Compound, Symmetry, System, Theory, Remark, Lowest migration barrier over all orientations with uniaxial stress along [100] giving +1% strain [eV]
rhombohedral LaAlO3, R-3c, "B migration by the interstitial mechanism, path: the lowest for long-range travel within one plane, charge +3", r²SCAN, "rough, as the host's stress is far from linear; a rival form or path lies close; depends on the cell's size; it may have changed its form; not checked against measurements", 1.800